DFT results

Formula	Case	Method	Remark	out-of-plane distance between the interfacial atomic planes of layers 1 and 2 from the bottom [Å]	out-of-plane distance between the interfacial atomic planes of layers 2 and 3 from the bottom [Å]	out-of-plane distance between the interfacial atomic planes of layers 3 and 4 from the bottom [Å]	out-of-plane distance between the interfacial atomic planes of layers 4 and 5 from the bottom [Å]
5-layer stack of WS2 in AbA BcB CaC AbA BaB stacking	sites lettered from the bottom, anions in capitals	rev-vdW-DF2	not checked against measurements	3.051	3.050	3.050	3.056
5-layer stack of MoS2 in AbA BcB CaC AbA BaB stacking	sites lettered from the bottom, anions in capitals	r2SCAN+rVV10	-	3.100	3.091	3.091	3.118
5-layer stack of WSe2 in AbA CaC BcB AbA BaB stacking	sites lettered from the bottom, anions in capitals	DFT-LDA	not checked against measurements	3.081	3.087	3.090	3.066
5-layer stack of BN in Ab Ca Bc Cb Ba stacking	sites lettered from the bottom, anions in capitals	DFT-LDA	not checked against measurements	3.228	3.228	3.248	3.223